{"compound": "Sr2RhZn3Ge4", "space_group": "P-4m2, no. 115", "method": "r2SCAN meta-GGA", "volume per atom [Å3/atom]": 19.9}
{"compound": "KEr(SO4)2", "space_group": "P21/c", "method": "r²SCAN shifted to the HSE06 gap", "refractive index nb at 589 nm": 1.63, "principal refractive index at 589 nm (axis close to the bc-plane normal)": 1.64, "index of refraction at 589 nm for light polarized 10° from the c-axis": 1.66}